Computed values

With SevenNet-0 (machine-learned potential), we obtain for the orthorhombic Mg₅In (100) surface (Amm2) (8.1 Å film) a surface energy of 0.55 J m-2.
Calculations on the (110) surface of Ba3Ga2Si4 (C2/m) (7.9 Å film) with HSE06 hybrid DFT (remark: doubtful: it includes the strain energy of another functional's geometry) yield a surface energy of 0.64 J m-2.
With r²SCAN+SOC, we obtain for the rock-salt RuH (110) surface (9.8 Å film) (remark: doubtful: it includes the strain energy of another functional's geometry) a surface energy of 2.43 J m-2.
With HSE06 hybrid DFT, we obtain for the orthorhombic CuInTe₂ (100) surface (Pmn2₁) (4.4 Å film) (remark: doubtful: it includes the strain energy of another functional's geometry) a surface energy of 0.21 J m-2.
Calculations on the (010) surface of RuBiAs (P21/c) (12.9 Å film) with GGA-PBEsol yield a surface energy of 1.04 J m-2.
With GGA-PBEsol, we obtain for the tetragonal BiSO (100) surface (I4/mmm) (5.9 Å film) a surface energy of 0.74 J m-2.
With PET-MAD-S 1.6 (machine-learned potential), we obtain for the tetragonal RbLiSe (100) surface (P4/nmm) (16.0 Å film) a surface energy of 0.39 J m-2.
Calculations on the (100) surface of WTaAs3 (C2/m) (16.6 Å film) with r2SCAN meta-GGA yield a surface energy of 0.68 J m-2.
Calculations on the tetragonal Pd₃CuIn₂ (110) surface (P4/mmm) (9.2 Å film) with HSE06 hybrid DFT (remark: doubtful: it includes the strain energy of another functional's geometry) yield a surface energy of 0.95 J m-2.
Calculations on the tetragonal HfTaC₂ (110) surface (P4/nmm) (4.5 Å film) with r2SCAN meta-GGA yield a surface energy of 1.93 J m-2.
Calculations on the tetragonal Pt₅Al (110) surface (P4/mmm) (3.9 Å film) with HSE06 hybrid DFT (remark: doubtful: it includes the strain energy of another functional's geometry) yield a surface energy of 1.93 J m-2.
With TM, we obtain for the hexagonal Sc₃Zr (0001) surface (P6₃/mmc) (5.1 Å film) (remark: doubtful: it includes the strain energy of another functional's geometry) a surface energy of 1.50 J m-2.
With WC, we obtain for the monoclinic Mg₇In₂Ga₂ (100) surface (C2/m) (3.4 Å film) (remark: doubtful: it includes the strain energy of another functional's geometry) a surface energy of 0.89 J m-2.
Calculations on the tetragonal TiGa (001) surface (I4₁/amd) (19.2 Å film) with SCAN+rVV10 (remark: doubtful: it includes the strain energy of another functional's geometry) yield a surface energy of 1.75 J m-2.
Calculations on the (101) surface of scheelite-type CaMoO4 (I41/a) (9.5 Å film) with AM05 (remark: doubtful: it includes the strain energy of another functional's geometry) yield a surface energy of 0.59 J m-2.
With MS-PBEl, we obtain for the tetragonal Zr₂TaGe₂ (100) surface (P4/mbm) (3.5 Å film) (remark: doubtful: it includes the strain energy of another functional's geometry) a surface energy of 2.39 J m-2.
With HSE06 hybrid DFT, we obtain for the trigonal Fe₃Co₅ (11-20) surface (P3m1) (4.9 Å film) (remark: doubtful: it includes the strain energy of another functional's geometry) a surface energy of 1.02 J m-2.
Calculations on the (010) surface of In2AlNP2 (Imm2) (7.9 Å film) with GGA-PBEsol yield a surface energy of 0.84 J m-2.
Calculations on the tetragonal Ti₂Sn (001) surface (I4/mmm) (13.5 Å film) with GGA-PBEsol yield a surface energy of 2.84 J m-2.
Calculations on the orthorhombic Fe₃Ir (100) surface (Pmmn) (4.0 Å film) with PET-OMat-S (machine-learned potential) yield a surface energy of 2.27 J m-2.
With GGA-PBEsol, we obtain for the tetragonal TiAu₄ (101) surface (I4/m) (16.9 Å film) a surface energy of 1.73 J m-2.
Calculations on the (001) surface of Ba3Pd4Zn4 (I-43m) (7.9 Å film) with r²SCAN-L (remark: doubtful: it includes the strain energy of another functional's geometry) yield a surface energy of 0.78 J m-2.
With GGA-PBEsol, we obtain for the trigonal Zr₃NbAl₂C₂ (11-20) surface (P3m1) (8.1 Å film) a surface energy of 2.29 J m-2.
Calculations on the (10-10) surface of Y3NiZn2Al3 (P-62m) (12.0 Å film) with HISS (remark: doubtful: it includes the strain energy of another functional's geometry) yield a surface energy of 1.38 J m-2.
Calculations on the tetragonal NbGa (001) surface (I4₁/amd) (9.8 Å film) with r2SCAN meta-GGA yield a surface energy of 2.11 J m-2.
In experiments on Al2O3 (phase not stated), the mean surface energy is 0.905 J/m² (polycrystal). Calculations on the monoclinic Al₂O₃ (010) surface (P2₁/c) (6.0 Å film) with HSE06 hybrid DFT yield a surface energy of 1.06 J m-2.
With HSE06 hybrid DFT, we obtain for the (11-20) surface of Pb2CdSnSe4 (R3m) (6.3 Å film) a surface energy of 0.36 J m-2.
With rMS-RPBEl, we obtain for the tetragonal PtNi₄ (110) surface (I4/m) (4.0 Å film) (remark: doubtful: it includes the strain energy of another functional's geometry) a surface energy of 2.37 J m-2.
Calculations on the (11-20) surface of In2AlNAs2 (P3m1) (5.9 Å film) with r2SCAN meta-GGA yield a surface energy of 0.65 J m-2.
Calculations on the monoclinic Y₆GeTe₃Se₂ (010) surface (C2/m) (18.6 Å film) with GGA-PBEsol yield a surface energy of 0.87 J m-2.
With DFT-LDA, we obtain for the tetragonal TlInF₃ (101) surface (I4/mmm) (12.7 Å film) (remark: doubtful: it includes the strain energy of another functional's geometry) a surface energy of 0.64 J m-2.
Calculations on the rhombohedral Co₂PtNi₃ (0001) surface (R-3m) (6.2 Å film) with EAM (force field) yield a surface energy of 2.31 J m-2.